[r2SCAN+U] Mo4Gd4O11 (space group Pbam): maximum atomic magnetic moment μ_max = 6.86 Bohr magnetons, J_s = 0.00 T
[r2SCANh] CoIn7Ga8Al16O48 (space group C2) (remark: the magnetic order is undecided): maximum atomic magnetic moment μ_max = 3.07 Bohr magnetons, J_s = 0.05 T
[r²SCAN] AlCoFe2 (space group Immm): maximum atomic magnetic moment μ_max = 2.70 Bohr magnetons, J_s = 1.58 T, absolute spin polarisation at the Fermi level = 40 %, min(E_non-FM) − E_FM = 97 meV per magnetic atom
[r²SCAN] MoSn11Sr4O16 (space group P1): maximum atomic magnetic moment μ_max = 0.77 Bohr magnetons, J_s = 0.00 T, min(E_non-FM) − E_FM = -1 meV per magnetic atom